MgCuP (10-10) (P-62m), 16.3 Å film by r2SCAN (remark: doubtful) -> work function 2.94 eV
PtPd5As (P4/mmm), V_Pd (q = 0) center (11-fold site), 28-atom cell, from the pure elements by SCAN+rVV10 (remark: doubtful: it includes the strain energy of another functional's geometry) -> formation energy 1.35 eV
LuAlO3 (lutetium orthoaluminate) (Imma), In_Al center, 1 in 8 by PBEsol -> substitution energy 5.34 eV
Ga6As5Sb (Pmm2) by rMS-RPBEl -> calculated widest gap near the Fermi level 0.230 eV, calculated gap between filled and empty levels 0.230 eV
SrPd2Bi (R-3m) by HSE12 (remark: doubtful) -> density of states within about 0.4 eV of the Fermi level 0.330 states/eV per atom
Lu2SiGeO7 (Cm) by r2SCAN -> shear modulus (Hill average) 60.77 GPa, Young's modulus (Hill average) 160.5 GPa, energy of mixing from Lu2Si2O7 and Lu2Ge2O7 in the C2/m structure 6.231 meV/atom, Poisson's ratio (Hill average) 0.320, longitudinal speed of sound in a polycrystal 5.963 km/s, transverse speed of sound in a polycrystal 3.066 km/s
MgPbSnSe3 (P3m1) by PET-OMAD-S (machine-learned potential) -> volume 25.0 Å³/atom
CoSi4 (I4/mmm), Pd_Co center, 1 in 5 by AM05 -> density of states within about 0.4 eV of the Fermi level 0.281 states/eV per atom
Sr3Bi2 (P-3m1), Sn substituting for Bi, 1 in 12 by PBEsol -> calculated gap between filled and empty levels 0.000 eV
Ba3La4O9 (R3) by HSE06 -> lattice constant a 6.342 Å, lattice constant c 27.01 Å, density 5.884 g/cm³, mean distance to the nearest neighbour 2.399 Å, mean distance from Ba to its 3 nearest neighbours 2.638 Å
SmRh6Ge4 (P-6m2), As substituting for Ge (9-fold site), 1 in 12 by HSE12 (remark: doubtful: the run may have ended in a false, metastable or unconverged electronic or spin state) -> density of states within about 0.4 eV of the Fermi level 0.243 states/eV per atom, spin polarisation near the Fermi level 1.17 %
LaYPt2 (010) (Amm2), 3.8 Å film by HISS -> work function 2.63 eV
MgCdZn2Se4 (010) (Cm), 4.1 Å film by HISS -> ionization energy 6.87 eV
Hf3Se (I-4) by MACE-MPA-0 (machine-learned potential) -> elastic constant C44 50.20 GPa, Poisson's ratio (Hill average) 0.335, longitudinal speed of sound in a polycrystal 4.128 km/s, transverse speed of sound in a polycrystal 2.058 km/s, elastic Debye temperature 252.4 K
CsAc2F7 (Cmmm) by PBEsol -> volume 22.9 Å³/atom
Nb5Pd2 (I4/mmm), neutral C interstitial, 35-atom cell by HSEsol -> density of states within about 0.4 eV of the Fermi level 0.668 states/eV per atom
YHfSb, (100) thin film, about 8 Å thick (on the ordered crystal's own axes) by PBEsol -> work function 3.75 eV
In7P4Sb3 (P1), V_P (q = 0) center (site 3 of 4), 28-atom cell by r2SCAN -> mean outward shift of the defect site's first shell of neighbours -0.170 Å, largest shift of a host atom 0.810 Å
ZrNi5Si (P4/mmm), Si_i (q = 0) center, 28-atom cell by r2SCAN -> largest shift of a host atom 0.076 Å
CdHgZn2Te4 (Amm2), neutral Te vacancy (next to 1 Cd, 1 Hg and 2 Zn), 32-atom cell by r2SCAN -> mean outward shift of the defect site's first shell of neighbours -0.181 Å, largest shift of a host atom 1.840 Å
CsTeSe3 (001) (P21/c), 13.1 Å film by HISS -> calculated smallest direct gap 1.776 eV
Ta4VMo (101) (P4/mmm), 12.1 Å film by r2SCAN+SOC -> work function 3.78 eV
AgCuIn2Te4 (I-42m) by SOGGA -> elastic constant C44 23.69 GPa, highest zone-centre vibration of the computed cell 179.7 cm⁻¹, Poisson's ratio (Hill average) 0.347, longitudinal speed of sound in a polycrystal 3.429 km/s, transverse speed of sound in a polycrystal 1.661 km/s, elastic Debye temperature 177.2 K
PbFe2HfO6 (010) (Pmn21), 11.1 Å film by HSE06 (remark: not the ground state) -> largest spin moment on one atom 4.164 μB